rSCAN gives NbWMo$_2$ in P4/mmm a DOS near E$_F$ (about ±0.2 eV) of 0.464 states/eV per atom and an average Fermi velocity of 7.505 10⁵ m/s.

r²SCAN predicts that B2 ScPt in Pm-3m has a DOS near E$_F$ (about ±0.2 eV) of 0.553 states/eV per atom, an average Fermi velocity of 7.714 10⁵ m/s, a Voigt–Reuss–Hill shear modulus of 44.04 GPa, a polycrystalline Young's modulus (Hill) of 120.4 GPa, a C$_{11}$ of 192.8 GPa and a C$_{12}$ of 130.7 GPa.

LDA predicts that Pb$_2$CdSnTe$_4$ in P4mm (-2.4% biaxial strain in the (110) plane) has a DOS near E$_F$ (about ±0.2 eV) of 0.132 states/eV per atom.

r²SCAN+SOC gives ScAu$_2$Sn in I4/mmm a DOS near E$_F$ (about ±0.2 eV) of 0.354 states/eV per atom and an average Fermi velocity of 8.888 10⁵ m/s.

PBEsol gives Sc3Zn4Si2 in P-62m a DOS near E$_F$ (about ±0.2 eV) of 0.358 states/eV per atom, a Voigt–Reuss–Hill shear modulus of 77.96 GPa, a polycrystalline Young's modulus (Hill) of 187.4 GPa, a C$_{11}$ of 193.8 GPa, a C$_{12}$ of 49.77 GPa and a C$_{13}$ of 67.17 GPa.

HSE06 predicts that TaSnSe$_2$ in P$\bar{6}$m2 (-1.5% uniaxial strain along [1-100]) has a DOS near E$_F$ (about ±0.2 eV) of 0.302 states/eV per atom, an average Fermi velocity of 5.734 10⁵ m/s, an E$_{strained}$ − E$_{unstrained}$ of 2.395 meV/atom and a uniaxial stress (+ tensile, − compressive) of -2.200 GPa.

PBEsol gives Mg$_2$RuSn in P6$_3$/mmc (on the lattice of Mg2RuGa) a DOS near E$_F$ (about ±0.2 eV) of 0.560 states/eV per atom.

PBEsol predicts that WMnFeAl in F$\bar{4}$3m (+1% biaxial strain in the (001) plane) has a DOS near E$_F$ (about ±0.2 eV) of 0.262 states/eV per atom, an average Fermi velocity of 2.174 10⁵ m/s, an E$_{strained}$ − E$_{unstrained}$ of 3.811 meV/atom and a mean in-plane stress (negative in compression) of 4.933 GPa.

OFR2 predicts that Al$_5$Ga in Cmmm (on the lattice of Al5Si) has a DOS near E$_F$ (about ±0.2 eV) of 0.376 states/eV per atom.

PBEsol gives Ca$_2$N$_2$S in C2/c (-0.8% uniaxial strain along [010]) a DOS near E$_F$ (about ±0.2 eV) of 0.491 states/eV per atom, an E$_{strained}$ − E$_{unstrained}$ of 0.231 meV/atom and a uniaxial stress (+ tensile, − compressive) of -0.570 GPa.

r²SCAN predicts that CuZr$_2$N in R3m has a DOS near E$_F$ (about ±0.2 eV) of 0.427 states/eV per atom, an average Fermi velocity of 3.058 10⁵ m/s, a Drude ħω_p (rms average over x, y and z) of 2.836 eV, an ab-plane unscreened plasma frequency of 3.061 eV, a Drude plasma energy ħω_p along the c axis of 2.324 eV and an orientation-averaged ρλ product of 25.53 10⁻¹⁶ Ω m².

HSE06 gives TiAl3-type NbGa$_3$ a DOS near E$_F$ (about ±0.2 eV) of 0.099 states/eV per atom.